First-principles data

Calculations on a Cl interstitial in Ru [P6$_{3}$/mmc] (other low-energy Cl position, CN = 4 (Ru), 1.50 Å to the nearest regular Ru lattice site) with PBEsol on rescaled r²SCAN geometries (remark: not checked against measurements; the small cell strains the interstitial, raising its energy) yield an energy above the r2SCAN ground-state configuration (Cl coordinated by 6 Ru, ZPE not included) of 0.18 eV.

With transition-state theory on r²SCAN+rVV10, we obtain for the reaction O-[C3H9Si]* + Ru(EtCp)2 → O-Ru(EtCp)* + [C3H9Si]EtCp (Ru(EtCp)2 = bis(ethylcyclopentadienyl)ruthenium) at a full inhibitor layer of (dimethylamino)trimethylsilane (bound by SiMe3(NMe2) + H* → SiC3H9* + C2H7N; 3.4 per nm²) on 2×1 reconstruction of Si(100) with one OH and one H coadsorbed on each dimer and OH at the same end of every dimer in a row (10 Pa gas pressure, 1.18 nm² cell) (remark: not checked against measurements; from a constrained structure, not a true saddle; with estimated vibrations) a log10 of the probability of reaction per gas-surface collision at 250 °C of -67.7.

With r²SCAN ΔSCF on r²SCAN+rVV10 geometries, we obtain for a Cl atom (in Cl4Ta; bonded to Ta, and to In of the surface) of reacted TaCl5 (split into Cl4Ta (on In and O) and Cl (on Ga)) on InGaZnO$_{4}$ (amorphous, 6.9 surface OH per nm²) (areal coverage of 0.86 per square nanometer) (remark: not checked against measurements; one small patch, and a learned potential made the glass; the surface is metastable, as it has a lower form; other products may be lower) a ΔE$_{B}$(Cl 2p3/2) vs. the mean for inequivalent Ta-bound Cl in TaCl$_{5}$(g) of -2.57 eV, an initial-state part of the Cl 2p3/2 shift (relative to Cl bonded to Ta in gaseous TaCl5, the mean over its unlike such atoms) of -1.61 eV and a final-state (screening) part of the Cl 2p3/2 shift (relative to Cl bonded to Ta in gaseous TaCl5, the mean over its unlike such atoms) of -0.96 eV.

With r²SCAN ΔSCF on r²SCAN+rVV10 geometries, we obtain for a surface Si atom (bonded to 3 O, and to C of the adsorbate; 1.0 Å below the adsorbate-free surface's top heavy atom) beside reacted CF2 (turned into CHF2O (with OH from the slab, on Si)) on hydroxylated α-quartz SiO$_{2}$(0001) (9.7 geminal OH/nm²) (areal coverage of 0.70 per square nanometer) (remark: its lab check passed, but had no case like this; other products may be lower) a Si 2p3/2 binding energy (referenced to the vacuum level of the adsorbate-free surface, calibrated to one measured line) of 108.28 eV, a XPS chemical shift of Si 2p3/2 from the substrate component of -0.41 eV, a Si 2p3/2 CLS in the initial-state approximation, relative to the substrate peak of -0.35 eV and a Si 2p3/2 core-level shift from the substrate line (final-state part only) of -0.06 eV.